Q: What does LAK give for L11 CuPt [R3̄m, rhombohedral] (remark: not checked against measurements)?
A: The resistivity–mean free path product for transport along a, constant-λ approximation is 6.71 ×10⁻¹⁶ Ω m², the (ρ₀λ)_c, constant mean free path is 15.6 ×10⁻¹⁶ Ω m² and the direction-averaged ρ₀λ product (constant mean free path approximation) is 8.29 ×10⁻¹⁶ Ω m².

Task: estimate the DFT-HSE06 result for V3PN [Cmcm] (r2SCAN structure, axes a < c < b).
Answer: resistivity–mean free path product for transport along a, constant-λ approximation 10.8 ×10⁻¹⁶ Ω m², resistivity–mean free path product for transport along b, constant-λ approximation 20.1 ×10⁻¹⁶ Ω m², (ρ₀λ)_c, constant mean free path 14.4 ×10⁻¹⁶ Ω m² and ρλ (constant λ, from direction-averaged σ) 14.1 ×10⁻¹⁶ Ω m²

Task: estimate the DFT-r2SCAN result for AsCu₃S₄ [P4̄3m, cubic] (at the r2SCAN equilibrium geometry).
Answer: ρ₀λ figure of merit in the constant-mean-free-path approximation 41.2 ×10⁻¹⁶ Ω m²

Task: estimate the DFT-r2SCAN result for AuCu3-type In₃Sc (at the r2SCAN equilibrium geometry).
Answer: ρ₀λ figure of merit in the constant-mean-free-path approximation 11.1 ×10⁻¹⁶ Ω m²

Q: What does r2SCAN+SOC give for osmium dioxide (OsO₂) [Pa3̄, cubic] (at the r2SCAN equilibrium geometry)?
A: The ρ₀λ figure of merit in the constant-mean-free-path approximation is 23.9 ×10⁻¹⁶ Ω m².

Task: estimate the DFT-PBEsol result for AlAu₂Hf₃ [Fd3̄m, cubic] (at the r2SCAN equilibrium geometry).
Answer: ρ₀λ figure of merit in the constant-mean-free-path approximation 30.6 ×10⁻¹⁶ Ω m²

Task: estimate the r2SCAN+SOC result for Al₅Ba₅Sn [P6̄m2, hexagonal] (at the r2SCAN equilibrium geometry).
Answer: resistivity–mean free path product for transport along a, constant-λ approximation 45.1 ×10⁻¹⁶ Ω m², (ρ₀λ)_c, constant mean free path 52.9 ×10⁻¹⁶ Ω m² and ρλ (constant λ, from direction-averaged σ) 47.4 ×10⁻¹⁶ Ω m²

Task: estimate the LAK result for LaPd [Cmcm, orthorhombic] (remark: not checked against measurements).
Answer: resistivity–mean free path product for transport along a, constant-λ approximation 13.0 ×10⁻¹⁶ Ω m², resistivity–mean free path product for transport along b, constant-λ approximation 17.4 ×10⁻¹⁶ Ω m², (ρ₀λ)_c, constant mean free path 9.39 ×10⁻¹⁶ Ω m² and direction-averaged ρ₀λ product (constant mean free path approximation) 12.5 ×10⁻¹⁶ Ω m²

Q: What does r2SCAN+SOC give for NiOZr₃ [Cmcm, orthorhombic] (r2SCAN cell and atomic positions, with b > c > a)?
A: The resistivity–mean free path product for transport along a, constant-λ approximation is 12.3 ×10⁻¹⁶ Ω m², the resistivity–mean free path product for transport along b, constant-λ approximation is 19.5 ×10⁻¹⁶ Ω m², the (ρ₀λ)_c, constant mean free path is 17.8 ×10⁻¹⁶ Ω m² and the ρλ (constant λ, from direction-averaged σ) is 15.9 ×10⁻¹⁶ Ω m².

Task: estimate the LAK result for Lu₃Pt₄ [R3̄, rhombohedral] (at the r2SCAN equilibrium geometry).
Answer: resistivity–mean free path product for transport along a, constant-λ approximation 25.8 ×10⁻¹⁶ Ω m², (ρ₀λ)_c, constant mean free path 22.7 ×10⁻¹⁶ Ω m² and ρλ (constant λ, from direction-averaged σ) 24.7 ×10⁻¹⁶ Ω m²

Task: estimate the LAK result for AsGa₂Rh₅ [Pbam, orthorhombic] (relaxed using the r2SCAN functional, c the shortest axis and b the longest).
Answer: resistivity–mean free path product for transport along a, constant-λ approximation 18.9 ×10⁻¹⁶ Ω m², resistivity–mean free path product for transport along b, constant-λ approximation 21.6 ×10⁻¹⁶ Ω m², (ρ₀λ)_c, constant mean free path 14.5 ×10⁻¹⁶ Ω m² and ρλ (constant λ, from direction-averaged σ) 17.8 ×10⁻¹⁶ Ω m²

Task: estimate the DFT-r2SCAN result for Bi₂Ge₃Te₆ [R3m, rhombohedral] (at the r2SCAN equilibrium geometry) (remark: without dispersion, so weakly bound layers or chains may lie too far apart; its Fermi surface is small, so slight doping could change this greatly; it has a gap, or nearly one, in some functional, so may be no metal).
Answer: resistivity–mean free path product for transport along a, constant-λ approximation 283 ×10⁻¹⁶ Ω m², (ρ₀λ)_c, constant mean free path 445 ×10⁻¹⁶ Ω m² and ρλ (constant λ, from direction-averaged σ) 322 ×10⁻¹⁶ Ω m²

Q: What does DFT-HSE06 give for Mo₆S₈Sb [R3̄, rhombohedral] (at the r2SCAN equilibrium geometry)?
A: The resistivity–mean free path product for transport along a, constant-λ approximation is 71.5 ×10⁻¹⁶ Ω m², the (ρ₀λ)_c, constant mean free path is 26.0 ×10⁻¹⁶ Ω m² and the ρλ (constant λ, from direction-averaged σ) is 45.2 ×10⁻¹⁶ Ω m².

Q: What does r2SCAN+SOC give for SrNbO3 [Pnma] (r2SCAN structure, axes a < c < b)?
A: The resistivity–mean free path product for transport along a, constant-λ approximation is 14.8 ×10⁻¹⁶ Ω m², the resistivity–mean free path product for transport along b, constant-λ approximation is 15.0 ×10⁻¹⁶ Ω m², the (ρ₀λ)_c, constant mean free path is 15.0 ×10⁻¹⁶ Ω m² and the ρλ (constant λ, from direction-averaged σ) is 14.9 ×10⁻¹⁶ Ω m².

Q: What does TASK give for face-centered cubic iridium (remark: not checked against measurements)?
A: The ρ₀λ figure of merit in the constant-mean-free-path approximation is 3.71 ×10⁻¹⁶ Ω m².

Q: What does LAK give for NbRh [P4/mmm] (r2SCAN structure) (remark: the lattice has imaginary phonons at 295 K in one or more functionals)?
A: The resistivity–mean free path product for transport along a, constant-λ approximation is 5.86 ×10⁻¹⁶ Ω m², the (ρ₀λ)_c, constant mean free path is 5.75 ×10⁻¹⁶ Ω m² and the ρλ (constant λ, from direction-averaged σ) is 5.82 ×10⁻¹⁶ Ω m².

Task: estimate the DFT-r2SCAN result for Ag₃O [P3̄1m, trigonal] (at the r2SCAN equilibrium geometry) (remark: it has a gap, or nearly one, in some functional, so may be no metal).
Answer: resistivity–mean free path product for transport along a, constant-λ approximation 71.0 ×10⁻¹⁶ Ω m², (ρ₀λ)_c, constant mean free path 52.5 ×10⁻¹⁶ Ω m² and ρλ (constant λ, from direction-averaged σ) 63.5 ×10⁻¹⁶ Ω m²

Q: What does DFT-HSE06 give for As₂Sc₃ [Pnma, orthorhombic] (at the r2SCAN equilibrium geometry, lattice constants ordered b < a < c)?
A: The resistivity–mean free path product for transport along a, constant-λ approximation is 81.9 ×10⁻¹⁶ Ω m², the resistivity–mean free path product for transport along b, constant-λ approximation is 16.7 ×10⁻¹⁶ Ω m², the (ρ₀λ)_c, constant mean free path is 56.6 ×10⁻¹⁶ Ω m² and the ρλ (constant λ, from direction-averaged σ) is 33.4 ×10⁻¹⁶ Ω m².

Task: estimate the DFT-HSE06 result for L12 lanthanum tristannide (remark: not checked against measurements; the lattice has imaginary phonons at 295 K in one or more functionals).
Answer: ρ₀λ figure of merit in the constant-mean-free-path approximation 9.67 ×10⁻¹⁶ Ω m²

Q: What does LAK give for Nb5Se4 [I4/m] (r2SCAN structure)?
A: The resistivity–mean free path product for transport along a, constant-λ approximation is 26.4 ×10⁻¹⁶ Ω m², the (ρ₀λ)_c, constant mean free path is 14.6 ×10⁻¹⁶ Ω m² and the ρλ (constant λ, from direction-averaged σ) is 20.8 ×10⁻¹⁶ Ω m².

Task: estimate the DFT-HSE06 result for MnP-type ZrTe [Pnma] (r2SCAN structure, axes b < c < a).
Answer: resistivity–mean free path product for transport along a, constant-λ approximation 46.2 ×10⁻¹⁶ Ω m², resistivity–mean free path product for transport along b, constant-λ approximation 34.6 ×10⁻¹⁶ Ω m², (ρ₀λ)_c, constant mean free path 67.8 ×10⁻¹⁶ Ω m² and ρλ (constant λ, from direction-averaged σ) 45.9 ×10⁻¹⁶ Ω m²

Task: estimate the DFT-PBEsol result for ZrSi2-type Ge₂Lu (remark: not checked against measurements).
Answer: resistivity–mean free path product for transport along a, constant-λ approximation 13.3 ×10⁻¹⁶ Ω m², resistivity–mean free path product for transport along b, constant-λ approximation 18.8 ×10⁻¹⁶ Ω m², (ρ₀λ)_c, constant mean free path 9.48 ×10⁻¹⁶ Ω m² and direction-averaged ρ₀λ product (constant mean free path approximation) 12.8 ×10⁻¹⁶ Ω m²

Task: estimate the DFT-PBEsol result for Sc2Ni2Sn [P4/mbm] (r2SCAN structure).
Answer: resistivity–mean free path product for transport along a, constant-λ approximation 17.4 ×10⁻¹⁶ Ω m², (ρ₀λ)_c, constant mean free path 7.73 ×10⁻¹⁶ Ω m² and ρλ (constant λ, from direction-averaged σ) 12.3 ×10⁻¹⁶ Ω m²

Task: estimate the r2SCAN+SOC result for hexagonal Ge₃Nb₅ (at the r2SCAN equilibrium geometry).
Answer: resistivity–mean free path product for transport along a, constant-λ approximation 38.5 ×10⁻¹⁶ Ω m², (ρ₀λ)_c, constant mean free path 22.4 ×10⁻¹⁶ Ω m² and ρλ (constant λ, from direction-averaged σ) 31.1 ×10⁻¹⁶ Ω m²